## β-N4Si3, Ti interstitial, net magnetization 3 μB (q = +1), 2 μB (q = 0)
HSE results
remark: one charge is never the lowest (negative U); such energies were too low in their lab check
vertical emission energy if radiative (electron capture at charge +1): 0.22 eV
vertical photoionization energy (electron release from charge 0): 1.37 eV
vertical emission energy if radiative (hole capture at charge 0): 4.39 eV
vertical photoionization energy (hole release from charge +1): 5.55 eV